Calculated properties

| crystal | space group | theory | remark | result | experiment |
|---|---|---|---|---|---|
| zircon-type ScVO4 | I41/amd | DFT (r2SCAN) | - | calculated density 3.78 g cm⁻³; E_compound − E_competing phases -55 meV/atom; energy of cohesion 6.48 eV per atom | density 3600 kg/m³ |
| I4₁/amd titanium dioxide (101) with a Pm3̄m ruthenium aluminide (110) overlayer | - | r²SCAN+rVV10 with HSE06 band edges | this method failed a lab check: a barrier's change between two metals on one substrate | n-type barrier height 0.235 eV; p-type barrier height 3.36 eV | - |
| Fm3̄m cadmium oxide (100) with a Fm3̄m aluminum(111) overlayer | - | r²SCAN+rVV10 with HSE06 band edges | this method failed a lab check: a barrier's change between two metals on one substrate | n-type barrier height -1.53 eV; p-type barrier height 2.41 eV | - |
| Ba₄Te₂I₃ | P3̄m1 | DFT (r2SCAN) | - | bulk modulus 13 GPa | - |
| Fm3̄m silver(111)/P4₂/mnm manganese(II) fluoride (101) interface | - | r²SCAN+rVV10 | - | smallest cross-interface atomic separation 2.67 Å; interfacial dipole shift -0.0243 eV | - |
| Pt(111) on SrHfO3(001) (orthorhombic perovskite structure) | - | r²SCAN+rVV10 with HSE06 band edges | - | n-type barrier height 3.00 eV | - |
| Pna2₁ magnesium silicon nitride (010)/R3̄c gallium fluoride (011̄2) interface | - | r²SCAN+rVV10 | - | separation work 2.11 J/m²; smallest cross-interface atomic separation 1.73 Å; interfacial dipole shift -2.60 eV | - |
| P6₃/mmc tantalum disulfide (0001)/R3̄ La₄Ti₃O₁₂(0001) interface | - | r²SCAN+rVV10 | - | smallest cross-interface atomic separation 3.17 Å; interfacial dipole shift 0.666 eV | - |
| P4/mmm TiAl(110) on C2/c ZrMo2O8(001) | - | r²SCAN+rVV10 | this method failed a lab check: work of separation | separation work 2.58 J/m² | - |
| Fm3̄m palladium(100)/I4̄ zinc indium telluride (001) interface, fit 2 | - | r²SCAN+rVV10 | - | smallest cross-interface atomic separation 2.57 Å; interfacial dipole shift 0.290 eV | - |
| Pm-3m YMg(111) on Fm-3m Ir(111) | - | r²SCAN+rVV10 | - | separation work 4.20 J/m²; smallest cross-interface atomic separation 2.71 Å; contact potential difference Φ(YMg) − Φ(Ir) -2.82 eV | - |
| P6/mmm TiB2(10-11) on P63/mmc AuSn(10-11), fit 3 | - | r²SCAN+rVV10 | - | smallest cross-interface atomic separation 2.13 Å | - |
| Cmc2₁ barium magnesium fluoride (010) with a Fm3̄m copper(110) overlayer | - | r²SCAN+rVV10 with HSE06 band edges | this method failed a lab check: a barrier's change between two metals on one substrate | n-type barrier height 2.91 eV; p-type barrier height 6.55 eV | - |
| R-3m SrZrN2(10-14) on P63mc CdSe(10-10) | - | r²SCAN+rVV10 | - | separation work 0.970 J/m²; smallest cross-interface atomic separation 2.25 Å; interfacial dipole shift -2.19 eV | - |
| Pm-3m KZnF3(110) on I-42d MgGeAs2(110) | - | r²SCAN+rVV10 with HSE06 band edges | - | Ev(KZnF₃) - Ev(MgGeAs₂) -4.01 eV; Ec(KZnF₃) - Ec(MgGeAs₂) 0.856 eV | - |
| I4/mmm bismuth oxytelluride (101)/Cmcm calcium sulfate (100) stack | - | r²SCAN+rVV10 with HSE06 band edges | - | Ev(Bi₂O₂Te) - Ev(CaSO₄) 4.46 eV; Ec(Bi₂O₂Te) - Ec(CaSO₄) -3.56 eV | - |
| Pnma yttrium scandate (100)/Fd3̄m silicon(100) stack, fit 4 | - | r²SCAN+rVV10 with HSE06 band edges | - | Ev(YScO₃) - Ev(Si) -3.83 eV; Ec(YScO₃) - Ec(Si) 1.35 eV | - |
| P6̄m2 gallium selenide (0001)/R3̄c sodium nitrate (0001) interface | - | r²SCAN+rVV10 | - | separation work 0.142 J/m²; smallest cross-interface atomic separation 3.24 Å; interfacial dipole shift 0.155 eV | - |
| magnesium hydroxide/SnSb₂Te₄ bilayer | - | r²SCAN+rVV10 with HSE06 band edges | - | Ec(Mg(OH)₂) - Ec(SnSb₂Te₄) 3.37 eV | - |
| P63/mmc Mg(10-10) on P63/mmc TiSe(10-10) | - | r²SCAN+rVV10 | - | separation work 0.922 J/m²; smallest cross-interface atomic separation 2.58 Å; contact potential difference Φ(Mg) − Φ(TiSe) -0.252 eV | - |
| Fm3̄m platinum(100)/I4/mmm Sr₃Ti₂O₇(001) interface | - | r²SCAN+rVV10 | - | smallest cross-interface atomic separation 2.15 Å; interfacial dipole shift 3.92 eV | - |
| R-3m Y2C(0001) on Fm-3m TaN(100) | - | r²SCAN+rVV10 | - | separation work 2.34 J/m²; smallest cross-interface atomic separation 2.46 Å; contact potential difference Φ(Y₂C) − Φ(TaN) 0.899 eV | - |
| tantalum/a-ZrO₂ interface | - | r²SCAN with HSE06 band edges | a learned potential made the glass; doubtful | p-type barrier height 3.95 eV | - |
| Fm3̄m magnesium stannide (111)/P6₃/mmc tungsten diselenide (0001) stack | - | r²SCAN+rVV10 with HSE06 band edges | - | Ev(Mg₂Sn) - Ev(WSe₂) 1.21 eV; Ec(Mg₂Sn) - Ec(WSe₂) -0.168 eV | - |